crystal	space group	theory	incompressibility [GPa]
Sn₂Zr	Fddd, orthorhombic	r²SCAN+rVV10	99